DFT results

- GaAl$_2$BN$_4$ (No. 121): PET-OMat-S (machine-learned potential) lowest ω$_{opt}$(Γ) (< 0 if imaginary) 265.8 1/cm